Computed values

compound; space group; method; result
HfIrCuIn; F-43m; r²SCAN; DOS at the Fermi level (SOC included) 0.56 per eV per atom
Hf3FeRh2; P4/mmm; r²SCAN; "DOS at the Fermi level (SOC included) 0.65 per eV per atom; binding energy per atom relative to free atoms (SOC included) 6.20 eV per atom"
tetragonal CsRbPaO₄; I4mm, tetragonal; r²SCAN; DOS at the Fermi level (SOC included) 0.52 per eV per atom
orthorhombic Ba₃Ru₂Sn₇; Cmmm, orthorhombic; r²SCAN; DOS at the Fermi level (SOC included) 0.59 per eV per atom